Simulation summary

Calculations on a v_Au× center (site 2 of 2) in tetragonal PdAu2In in I-4m2 (32-atom cell, μi = μi(pure element)) with SCAN+rVV10 (remark: doubtful: it includes the strain energy of another functional's geometry) yield a formation energy of 0.6 eV.
With r2SCAN+SOC, we obtain for a neutral Hf vacancy in HfIrGe in P63mc (36-atom cell, from the pure elements) (remark: doubtful: it includes the strain energy of another functional's geometry) a formation energy of 3.4 eV.
Calculations on a v_Se× center in orthorhombic ordered Cd0.25Zn0.75S0.75Se0.25 in Pma2 (32-atom cell, μi = μi(pure element)) with DFT (LDA) (remark: doubtful: it includes the strain energy of another functional's geometry) yield a formation energy of 3.6 eV.
Calculations on a neutral Ir vacancy (site 1 of 3) in Hf4Ir3Cu in Pmm2 (32-atom cell, from the pure elements) with TM (remark: doubtful: it includes the strain energy of another functional's geometry) yield a formation energy of 2.9 eV.
Calculations on a v_C× center (site 1 of 6) in triclinic Ta3Nb2TiC6 in P1 (24-atom cell, μi = μi(pure element)) with DFT-PBEsol (remark: doubtful: it relaxed to a cell whose proportions differ from the given one's by over 8%) yield a formation energy of 0.4 eV.
Calculations on a Sb_In× center (site 3 of 3) in orthorhombic ordered In0.75Al0.25P0.25Sb0.75 in Pmm2 (32-atom cell, μi = μi(pure element)) with MACE-MPA-0+D3(BJ) (machine-learned potential) yield a formation energy of 1.1 eV.
With r2SCAN+D4, we obtain for a v_Sb× center (site 1 of 4) in monoclinic In2AlPSb2 in Cm (36-atom cell, μi = μi(pure element)) a formation energy of 2.3 eV.
Calculations on a neutral Cr interstitial in CsCr5Se8 in C2/m (28-atom cell, from the pure elements) with SevenNet-0 (machine-learned potential) yield a formation energy of 0.8 eV.
Calculations on a Cd_Pb× center in monoclinic PbCdOCl2 in P2_1/c (40-atom cell, μi = μi(pure element)) with DFT-PBEsol yield a formation energy of 1.2 eV.
With SevenNet-0 (machine-learned potential), we obtain for a Pd_Mo× center in tetragonal MoPt6Pd in P4/mmm (32-atom cell, μi = μi(pure element)) a formation energy of 1.2 eV.
With PET-OMAD-S (machine-learned potential), we obtain for a neutral S vacancy in Al2S3 in R-3 (70-atom cell, Al-rich) a formation energy of 2.1 eV.
With DFT-r2SCAN, we obtain for a v_Au× center (site 2 of 2) in rhombohedral Ba6PtAu2P in R3 (40-atom cell, μi = μi(pure element)) a formation energy of 1.3 eV.
Calculations on a Sr_Zn× center in hexagonal Sr2Zn2Sb2O in P6_3/mmc (42-atom cell, μi = μi(pure element)) with DFT-r2SCAN yield a formation energy of 0.5 eV.
Calculations on a v_Ni× center (site 1 of 3) in tetragonal Y2Ni4GeAs3 in P-4m2 (30-atom cell, μi = μi(pure element)) with DFT-HSE06 (remark: doubtful: it includes the strain energy of another functional's geometry) yield a formation energy of 0.9 eV.
With DFT-r2SCAN, we obtain for an I_Tl× center in triclinic MoTlOI4 in P1 (28-atom cell, μi = μi(pure element)) (remark: not the ground state; doubtful: it includes the strain energy of another functional's geometry) a formation energy of 2.3 eV.
With DFT-HSE06, we obtain for a v_Al× center (site 2 of 3) in orthorhombic TiCo6Al5 in Cmmm (36-atom cell, μi = μi(pure element)) (remark: doubtful: it includes the strain energy of another functional's geometry) a formation energy of 2.8 eV.
With DFT-HSE06, we obtain for a S_Te× center in trigonal ZrPtS3Te in P3m1 (24-atom cell, μi = μi(pure element)) (remark: doubtful: it includes the strain energy of another functional's geometry) a formation energy of -0.3 eV.
With DFT-r2SCAN, we obtain for a neutral Ca vacancy in CaLa2Zn in Immm (36-atom cell, from the pure elements) a formation energy of 1.4 eV.
With PET-MAD-S 1.6 (machine-learned potential), we obtain for a neutral Zn vacancy (site 1 of 4) in Mg3RhZn8 in Cm (36-atom cell, from the pure elements) a formation energy of 0.5 eV.
Calculations on a La_Zn× center (4-fold site) in tetragonal LaZn3Si in I4mm (25-atom cell, μi = μi(pure element)) with PET-OMAD-S (machine-learned potential) yield a formation energy of 1.1 eV.
With DFT-HSE06, we obtain for a v_Mg× center in orthorhombic Sr5MgZn2 in Fmmm (32-atom cell, μi = μi(pure element)) (remark: doubtful: it includes the strain energy of another functional's geometry) a formation energy of 0.4 eV.
Calculations on a neutral Cd-on-Ba antisite in Ba2CdTeO6 in Fm-3m (30-atom cell, from the pure elements) with DFT-HSE06 (remark: doubtful: it includes the strain energy of another functional's geometry) yield a formation energy of 6.2 eV.
Calculations on a v_Al× center (site 1 of 3) in orthorhombic ordered Ga0.5Al0.5Sb in Pmm2 (24-atom cell, μi = μi(pure element)) with DFT-HSE06 (remark: doubtful: it includes the strain energy of another functional's geometry) yield a formation energy of 3.2 eV.
Calculations on a v_Zn× center (next to 1 Se and 3 Te) in orthorhombic ordered Hg0.25Zn0.75Se0.25Te0.75 in Amm2 (32-atom cell, μi = μi(pure element)) with optPBE-vdW (remark: doubtful: it includes the strain energy of another functional's geometry) yield a formation energy of 1.4 eV.
Calculations on a neutral K-on-Rb antisite in tetragonal K2Rb2OBr2 in I4/mmm (35-atom cell, from the pure elements) with SevenNet-0 (machine-learned potential) yield a formation energy of 0.0 eV.
Calculations on a v_Si× center in orthorhombic TiWSi in Pnma (24-atom cell, μi = μi(pure element)) with DFT-r2SCAN yield a formation energy of 3.8 eV.
Calculations on an In_P× center (site 6 of 8) in monoclinic ordered In0.125Ga0.625Al0.25P in Pm (32-atom cell, μi = μi(pure element)) with DFT (LDA) (remark: doubtful: it includes the strain energy of another functional's geometry) yield a formation energy of 3.1 eV.
With DFT-HSE06, we obtain for a v_Ti× center in hexagonal Ti3ZnN in P6_3/mmc (30-atom cell, μi = μi(pure element)) (remark: doubtful: it includes the strain energy of another functional's geometry) a formation energy of 3.4 eV.
Calculations on a v_S× center in triclinic Pb6S2Se3Te in P-1 (36-atom cell, μi = μi(pure element)) with r2SCAN+SOC (remark: doubtful: it includes the strain energy of another functional's geometry) yield a formation energy of 2.1 eV.
Calculations on a neutral Ta vacancy (next to 1 Cr, 9 Ta and 4 W) in Ta4WCr in P4/mmm (24-atom cell, from the pure elements) with DFT-HSE06 (remark: doubtful: it includes the strain energy of another functional's geometry) yield a formation energy of 3.9 eV.
Calculations on a v_Al× center in tetragonal Cu3AlTe4 in I-42m (32-atom cell, μi = μi(pure element)) with PET-OMAD-S (machine-learned potential) yield a formation energy of 2.3 eV.
With DFT-HSE06, we obtain for a v_La× center in orthorhombic BaLaAuTe3 in Cmcm (36-atom cell, μi = μi(pure element)) (remark: doubtful: it includes the strain energy of another functional's geometry) a formation energy of 7.3 eV.